Compound & Case & Functional & Remark & C_Q (e²qQ/h) of ¹¹⁵In [MHz] \\
\hline
amorphous InZnO_x (In/Zn = 1/3) & In atom (bonded to 5 O; 3.36 Å from the defect) at an O vacancy (charge +2; the missing O was bonded to 2 In and 2 Zn; nearest metals Zn at 2.3 Å, Zn at 2.4 Å, In at 2.5 Å, In at 2.6 Å and Zn at 2.9 Å) & HSE06 on r2SCAN geometries & such values missed their lab check, which had only other elements; a learned potential made the glass & 189 \\